[RPBE//r2SCAN+rVV10] α-cristobalite SiO2(101) slab terminated by 4.9 single Si–OH groups per nm² of surface, etch step (*NH)(*O)2SiF + HF(g) + H2O(g) → (*NH)(*O)SiF2 + *OH + H2O(g) (HF breaking the Si-O back bond, with H2O as the proton's relay; NH in place of one of the site's O neighbours), 1.63 nm² cell (remark: r2SCAN+rVV10 missed its lab check on barriers): activation barrier (from the adsorbed state) = 1.44 eV, transition-state energy (relative to the separated reactants) = 0.73 eV, reverse barrier (from the adsorbed products) = 0.60 eV
[HSE06-D3(BJ)//r2SCAN+rVV10] otherwise H-covered Si(110), reaction P(SiH3)3(g) → P(SiH3)2* + SiH3* (dissociative adsorption) at two bonded surface atoms (bare Si and bare Si), 1.25 nm² cell (remark: r2SCAN+rVV10 missed its lab check on barriers): activation barrier (from the adsorbed state) = 0.18 eV, transition-state energy (relative to the separated reactants) = -1.36 eV, reverse barrier = 1.15 eV